Simulation summary

CoNi2Ge6 (space group P-3m1, no. 164) / DFT-LDA (remark: doubtful: it includes the strain energy of another functional's geometry) / enthalpy of formation -0.18 eV per atom
α-quartz SiO2 / GGA-PBEsol / enthalpy of formation -2.77 eV per atom [experiment: formation enthalpy = -910.7 kJ/mol (c II, 298.15 K, crystalline form stable below 848 K)]
ordered PdGe0.25Si0.75 (space group Pmc21, no. 26), in the unit cell of Ni4GeSi3 / GGA-PBEsol / theoretical bandgap energy 0.00 eV
Rb2SrSnIBr5 (space group Pmmm, no. 47) / PBE+D3(BJ) / me* 0.25 m_0
zinc-blende BP (space group F-43m, no. 216), +3% (001) biaxial strain, out-of-plane dimension fixed / MACE-MPA-0 (machine-learned potential) / E_strain 20.89 meV per atom / average in-plane normal stress (+ tensile, − compressive) 9.183 GPa
Li7BiO6 (space group R3, no. 146) / GGA-PBE / volume per atom 10.1 Å³/atom
NaMgP (space group P63mc, no. 186) / HSE06@PBE / theoretical bandgap energy 1.68 eV
ordered PtGe0.5Si0.5 (space group Pmc21, no. 26) / revTPSS / theoretical bandgap energy 0.00 eV
ordered MgS0.5Se0.5 (space group R3m, no. 160) / HSE06@PBE / theoretical bandgap energy 3.66 eV
InVO3 (space group R3c, no. 161), -2.4% [0001] uniaxial strain / GGA-PBEsol / net magnetization 0.39 Bohr magnetons per atom
Ru2ZrN3 (space group P-3m1, no. 164) / DFT-LDA / density of states N(E) averaged over approximately EF ± 0.4 eV 0.647 states/eV per atom
MgZnGe2O6 (space group R3), +4.5% biaxial strain in the (0001) plane / GGA-PBEsol / theoretical lowest direct band-gap energy E_dir 2.216 eV
3C-SiC (space group F-43m), +1.5% uniaxial strain along [110], other dimensions held / GFN1-xTB (tight binding) / direction-averaged hole mass mh (harmonic mean) 0.722 m_0 / E_strain 3.196 meV per atom / uniaxial stress (tension positive) 5.985 GPa [experiment: unstrained SiC (3C, F-43m): hole mass = 0.45 m_e]
Nb2O5 (space group Cmmm, no. 65), +1.6% [100] uniaxial strain / GGA-PBE / uniaxial stress (tension positive) 3.466 GPa
L12-ordered CoNi3 / MEAM (force field) / GH 94.85 GPa / Young's modulus E in the Hill approximation 245.0 GPa / single-crystal elastic constant C11 273.8 GPa / single-crystal elastic constant C12 157.3 GPa / single-crystal elastic constant C44 131.5 GPa / Poisson's ratio (Voigt–Reuss–Hill average) 0.292
Rb3PdVO4 (space group Cmcm, no. 63) / PBE+U / enthalpy of formation -1.65 eV per atom